DFT results

monoclinic (P21/c) Hf0.5Zr0.5O2 with Sc on 12.5% of the cation sites and Mo on 6.25% of the cation sites, stress-free, one quasi-random Hf13Zr13Sc4Mo2O64 cell by hybrid DFT (HSE06) (remark: not checked against measurements) => shortest pseudocubic lattice parameter 5.118 Å, intermediate-length cell edge in the pseudocubic setting 5.165 Å, longest pseudocubic lattice parameter 5.301 Å